| formula | theory | cost of alternating chains (X) in HSE06 [eV/Å²] | cost of alternating along a chain (X) in HSE06 [eV/Å²] | least force constant against tilts in HSE06 [eV/Å² for each anion that moves] |
|---|---|---|---|---|
| rhombohedral perovskite cesium germanium iodide | HSE06 | 0.29 | 6.1 | 0.01 |